Compound	Case	Theory	Remark	max. optical phonon freq. at Γ (40-atom cell, no NAC) [cm⁻¹]
perovskite SrTiO3 with 4 Ca for Sr in 8 formula units	one quasi-random cell, (111) film at -2% biaxial strain, space group P1	GGA-PBEsol	not checked against measurements	834